Simulation summary

We ran rev-vdW-DF2 on the band of the antisymmetric N-C stretch of CH3 bonded to N (mixed with the rock of CH3 bonded to N; the lower in wavenumber of 2 such; one mode per cell) at the reacting site after the step Hf(NMe2)4 → Hf(NMe2)3* + NMe2* on Al(111) with no preadsorbed species (1.1 nm² cell) (remark: such values missed their lab check in r2SCAN+rVV10; the product may have lower forms) and found that its ω_harm is 1013 1/cm.
When amorphous InGaO_x (In/Ga = 2/1) (defect-free) is calculated with LAK on r2SCAN geometries (remark: such values missed their lab check; a learned potential made the glass), the per-sample mean magnitude of the ¹⁷O nuclear quadrupole coupling constant C_Q, averaged across 8 quenched samples is 3.33 MHz, the ¹⁷O NMR quadrupolar coupling C_Q (mean absolute value, minimum over 8 melt-quench models) is 3.17 MHz, the mean absolute ¹⁷O quadrupolar coupling constant C_Q (maximum of 8 quenched samples) is 3.64 MHz, the 1σ quench-to-quench scatter of the mean absolute C_Q of ¹⁷O (8 quenched samples) is 0.18 MHz, the mean size of the quadrupole coupling C_Q of ⁷¹Ga, mean over 8 quenched samples is 17.7 MHz and the gallium-71 mean absolute C_Q (min of 8 quenched samples) is 15.1 MHz.
We ran HISS on the H–Al complex (H_i–Al_Si) in α-quartz SiO2 (net spin 0 μB at charge 0 and 1 μB at charge -1) (remark: one charge is never the lowest (negative U); one vibration describes it poorly; the carrier changes its orbital on the way; from an extrapolated curve; such barriers missed their lab check, and real ones can be far lower) and found that its classical electron capture barrier at charge 0 from the configuration coordinate diagram is 0.98 eV and its Marcus-theory energy barrier to electron capture, initial charge 0 is 0.84 eV.
When an O atom (neighbours In at 2.07 Å (which has 5 O), In at 2.10 Å (6 O), In at 2.20 Å (6 O)) in amorphous InZnO_x (In/Zn = 5/1) (defect-free, quenched sample 2, rearranged to a lower form, 1 eV broadening, energy scale calibrated to ZnO's measured peak) is calculated with r2SCAN with half a core hole (remark: such values missed their lab check; a learned potential made the glass), the photon energy at which the O K-edge absorption cross section first reaches 0.25 Mb is 530.91 eV, the center of gravity of the O K-edge absorption from 528 to 548 eV is 538.29 eV, the E_peak (O K-edge XAS, peak 1 of 4) is 533.2 eV, the photon energy of O K-edge absorption peak 2 of 4 is 535.4 eV, the position of the 3rd of 4 oxygen K-edge X-ray absorption peaks is 537.6 eV and the 4th peak energy in O K-XANES (of 4 peaks) is 546.9 eV.
When CH3 on IrSi(011) (axes b < a < c), Si termination, precovered with 8.9 Cl per nm² (1.57 nm² cell) is calculated with RPBE//rev-vdW-DF2 (remark: the same calculation in rev-vdW-DF2 missed its lab check on clean surfaces), the adsorption energy, with more negative values meaning stronger binding is -1.01 eV and the shift in adsorption energy vs. the clean surface (positive if weaker) is 1.29 eV.
When (CH3)2NNH2 adsorbed on Ru(0001) precovered with 2.0 CH2CHCHCH2 per nm² (1.02 nm² cell) is calculated with rev-vdW-DF2, the closest N(ads)–Ru(surf) contact is 2.20 Å, the largest C-N bond length inside the adsorbate is 1.48 Å and the N–N bond length in the adsorbate is 1.48 Å.
When the band of the bend of SiH bonded to three Si (2 modes per cell) at the reacting site before the step Br* + H* → HBr(g) (at the two atoms of one dimer (Si-Br and Si-H)) on otherwise clean Si(001)-2×1 (2.4 nm² cell) is calculated with PBEsol, the harmonic vibrational frequency (intensity-weighted average) is 586 1/cm.
We ran r2SCAN on Sr replacing Hf (Sr_Hf) in HfZrO4 (Pc) (net spin 2 μB at charge +2 and 1 μB at charge +1) (remark: the same atoms are lower as another defect) and found that its generalized coordinate change ΔQ, charge states +2/+1 is 3.14 amu^½ Å and its ΔR_max between charge states +2 and +1 is 0.28 Å.
When Y on Ge's site in rutile GeO2 (P42/mnm) (charge 0, spin 1/2, about Cs symmetry, nucleus: Ge with 6 O at 1.88 to 1.91 Å, 4.28 Å from the atom with the most spin, mean of 2 alike) is calculated with HSE06, the germanium-73 quadrupole coupling constant (QCC) is 16.3 MHz, the nuclear quadrupole coupling asymmetry η is 0.50, the spin density integrated over the atom's Voronoi cell is 0.000 electrons and the d contribution to the site's PAW-sphere spin magnetisation is 0.001 electrons.
We ran HISS on a missing C atom near the SiO2/4H-SiC(11-20) interface (0.7 Å into the 4H-SiC from interface 1, at a site bonded to 4 Si) (remark: one site in one model; includes a wider rearrangement of the stack; not converged with the cell's size; the same calculation in HSE06 missed its lab check) and found that its +2/+1 CTL referenced to the 4H-SiC VBM is 1.43 eV.
We ran harmonic transition-state theory on rev-vdW-DF2 on the reaction AlCl3* → AlCl2* + Cl* on Al/Sc-terminated Al3Sc(111) precovered with 7.7 Br per nm² (1.16 nm² cell) (remark: this method missed its lab check on clean surfaces' barriers; the saddle has no imaginary mode on a rigid slab; may be too fast, as any rise to the separated fragments isn't counted) and found that its 200 °C forward rate constant, log10(k/s⁻¹) is -0.9, its 300 °C forward rate constant, log10(k/s⁻¹) is 1.3, its 400 °C forward rate constant, log10(k/s⁻¹) is 2.9 and its log10 of the reactive sticking probability at 300 °C, assuming no blocking by the layer is -9.9.
When the band of the Zn-C stretch of CH3 bonded to Zn (one mode per cell) at the reacting site after the step Zn(CH3)2(g) + H* → ZnCH3* + CH4(g) (at a surface P atom; with one H on each dimer) on In0.5Ga0.5P(001)-(2×2):H (1.3 nm² cell) is calculated with PBEsol (remark: not checked against measurements; the product may have lower forms; rough, from few k-points), the sum of the two in-plane components of the infrared intensity per cell is 8.1 km/mol.
When the reaction Co(CO)2* → Co(CO)* + CO* on Al/Co-terminated CoAl(110) precovered with 6.6 Al(CH3) per nm² (0.91 nm² cell) is calculated with r2SCAN+rVV10//rev-vdW-DF2 (remark: this method puts whole depositions too far uphill; the layer rearranges into a higher form than its reference, and a lower one may exist; an adsorbed state may be short-lived; the slab's lower magnetic state isn't used), the surface reaction energy ΔE, each adsorbate in its own cell is -0.88 eV.
When substitutional nitrogen (N_O) with additional hydrogen near the a-HfO2/a-In2O3 heterointerface (0.6 Å into the amorphous In2O3 from interface 1) is calculated with r2SCAN (remark: one site in one model; shallow levels aren't counted; the passivant doesn't stay bonded at the defect; includes a wider rearrangement of the stack; a more oxidized form may be more stable; its depth differs with its charge), the charge state stable throughout the band gap of amorphous In2O3 is 6 e.
We ran ωB97X-D3(BJ) on a reaction intermediate of Pt(CH3)2(CO)2(g) + Si2H6(g) → Pt(SiH3)(CH3)(CO)2(g) + SiH3CH3(g) (singlet, whose only reacting bonds are the old Pt-C and the new Pt-Si) and found that its Pt–C separation for the bond that undergoes scission in the reaction is 2.16 Å, its MBO of the Pt–C bond that breaks in the reaction is 0.74, its interatomic distance for the Si–Si bond that undergoes cleavage is 2.98 Å, its Mayer bond order of the Si-Si bond cleaved in the reaction is 0.21, its Pt–Si separation for the bond created by the reaction is 2.36 Å and its MBO of the Pt–Si bond that forms in the reaction is 0.74.
We ran RPBE//r2SCAN+rVV10 on the etch step *NH + HCl(g) → Cl (on 2 Mo) + *NH-H (HCl splitting its H-Cl bond; once the site has reacted with 1 HCl) on bare β-Mo2N(001) (1.44 nm² cell) (remark: not checked against measurements; its electronic state is in doubt; r2SCAN+rVV10's magnetism here may be an artefact; the surface is metastable, as it has a lower form) and found that its ΔE_rxn (separated reactants → product) is -0.64 eV.